First-principles data

crystal  symmetry  system  functional  remark  result
hexagonal Cs$_{2}$Ni$_{3}$C$_{14}$Bi$_{4}$  P6/m  -  r2SCAN  -  ΔH$_{f}$ -0.01 eV/atom
CsNi2Te3  R-3m  -  HSE06  -  calculated E$_{g}$^dir 0.57 eV; calculated band gap with SOC 0.50 eV
tetragonal TaMo$_{2}$SnN  P4/nmm  -  r2SCAN  -  ΔH$_{f}$ -0.40 eV/atom
hexagonal ZrSn$_{2}$  P6$_{2}$22  (22$\bar{4}$3) face  r2SCAN  -  surface energy per unit area 1.19 J/m^2
orthorhombic MoCr$_{3}$C$_{2}$N$_{2}$  Fmm2  -  r2SCAN  the magnetic order is undecided  total magnetic moment per atom 0.00 μB/atom
KBiO3  Pn-3  -  r2SCAN  -  bulk modulus B 65 GPa
rhombohedral Ti$_{10}$Hg$_{7}$N$_{6}$  R3m  species: Hg, start: crystal  r2SCAN  the crystal is unstable  mean energy to give off all its Hg as a solid 0.01 eV per Hg atom
tetragonal AgCd$_{2}$AlSe$_{4}$  I$\bar{4}$2m  -  r2SCAN+rVV10  -  total magnetic moment per atom 0.00 μB/atom